Computed values

adsorbate-free Al (111) facet, surface Al atom (bonded to 7 Al, and to F of the adsorbate; 0.1 Å above the adsorbate-free surface's top heavy atom) beside reacted ClF3 (split into Cl (on Al) and 3 × F (on Al)), coverage 0.91 per nm² by PBEsol ΔSCF on r2SCAN+rVV10 geometries (remark: its lab check passed, but had no case like this; other products may be lower) -> Al 2p3/2 BE (vs. E_F, one-point calibration to experiment) 73.37 eV, Al 2p3/2 binding energy shift relative to the substrate peak 0.73 eV
hydroxylated hexagonal La2O3(0001) (10.0 OH/nm²), Al atom (in AlClHO; bonded to O and Cl, and to 2 O of the surface) of the adsorbed product of the step O-AlCl2* + H2O → O-AlCl(OH)* + HCl (earlier: AlCl3 monomer binds at O-H and loses Cl as HCl), coverage 0.83 per nm² by r2SCAN ΔSCF on r2SCAN+rVV10 geometries (remark: its lab check passed, but had no case like this; one of several forms of this termination; the surface is metastable, as it has a lower form; its calibration, in a metal, may not carry over; the product may have lower forms; a little less sure, as it converged slowly) -> Al 2p3/2 binding energy (referenced to the vacuum level of the adsorbate-free surface, calibrated to one measured line) 77.48 eV
bare, unpassivated amorphous Al2O3, surface Al atom (bonded to 4 O, and to P of the adsorbate; 1.2 Å below the adsorbate-free surface's top heavy atom) beside intact adsorbed PH3, coverage 0.90 per nm² by PBEsol ΔSCF on r2SCAN+rVV10 geometries (remark: its lab check passed, but had no case like this; one small patch, and a learned potential made the glass; its calibration, in a metal, may not carry over) -> Al 2p3/2 binding energy (referenced to the vacuum level of the adsorbate-free surface, calibrated to one measured line) 79.99 eV
4H-SiC(0001), with one OH on each top Si atom, Al atom (bonded to O and 2 C, and to O of the surface) of intact adsorbed AlMe2(OiPr), coverage 1.02 per nm² by r2SCAN ΔSCF on r2SCAN+rVV10 geometries (remark: its lab check passed, but had no case like this; an idealized termination; its calibration, in a metal, may not carry over) -> Al 2p3/2 binding energy (referenced to the vacuum level of the adsorbate-free surface, calibrated to one measured line) 77.92 eV